DFT results

With B3LYP-D4/C-PCM, we obtain for the third transition state in the aqueous cleavage of the Ge-Ge bond of Ge(OH)3-GeH3 (a cluster model of germanium) by NH2O⁻ (3 further explicit waters, etchant at 1 mol/L, associative path; at this point: H transfer) a Ge-Ge distance (bond to the leaving group) of 4.265 Å and a magnitude of the imaginary frequency of 1363 cm-1.